Computed values

compound, space group, case, lab value, method, remark, result
TiSnS2Se2, C2/m, "2D form, 1L", -, PBE+D3(BJ), -, formation energy from the elements -0.69 eV atom⁻¹
ordered Hg0.125Zn0.875Te, Pm, "boron-for-zinc substitution (site 7 of 7), with 14.3% boron", -, GGA-PBEsol, -, lattice parameter along the a axis 7.280 Å; unit-cell parameter b 4.411 Å; cell parameter along the c axis 14.05 Å; avg. dopant–NN distance (4 neighbors) 2.398 Å; per-atom volume change ΔV/V_0 -3.766 %
titanium digermanide (TiGe2), -, "(010) surface slab, about 11 Å thick, with silicon in place of the outermost germanium", -, LDA, -, N(E) within ~0.2 eV of E_F 0.536 states/eV per atom
ScVSi4(1 1 0) surface, F222, slab thickness = 4.1 Å, -, GGA-PBE, -, work function Φ 3.81 eV
molysite (iron(III) chloride), -, "2D form, 3L", -, HSE, not the ground state, magnetic moment 1.25 μ_B/atom
AlB5N6, P31m, -, -, r²SCAN, -, theoretical E_gap 5.72 eV
Sn3Ge4SeTe6, Cm, "gallium-for-germanium substitution (site 1 of 4), substitution level 1/12", -, PET-MAD-S 1.6 (machine-learned potential), -, substitutional energy -0.38 eV
ordered Sc0.5Al0.5N(1 1 0) surface, P4/mmm, slab thickness = 8.6 Å, -, GGA-PBE, -, electron affinity 2.31 eV
Li2PtF6, P42/mnm, "(001) surface, 9.2 Å film", -, GGA-PBEsol, -, surface energy 0.32 J/m²
GaAl2P3(0 1 0) surface, Imm2, slab thickness = 5.8 Å, -, GLLB-SC, -, theoretical E_gap 1.39 eV
rutile vanadium dioxide(0 0 1) surface, P42/mnm, slab thickness = 5.6 Å, -, SevenNet-0 (machine-learned potential), -, surface energy 0.97 J/m²
zinc-blende ZnSe(1 1 0) surface, F-43m, slab thickness = 8.0 Å, "ionisation energy = 6.82 eV ((110) face, photothreshold)", GGA-PBE, -, VBM depth below vacuum 5.77 eV
NbOI2, C2, "sheet, 2 layers", -, r²SCAN+D3(BJ), -, VBM depth below vacuum 5.50 eV
Sc2Pt3Si2(0 1 0) surface, Pbam, slab thickness = 13.1 Å, -, GGA-PBE, -, surface energy 1.78 J/m²
Cd3TeSe2, Cmc21, -, -, r²SCAN, -, harmonic average of the effective mass of holes over crystal directions 0.265 m₀
galena (PbS), Fm-3m, "(110) surface, 8.3 Å film", -, GGA-PBEsol, -, average distance from each atom to its closest neighbor 2.722 Å; slab thickness between the outermost nuclei 6.309 Å; smallest interatomic separation 2.718 Å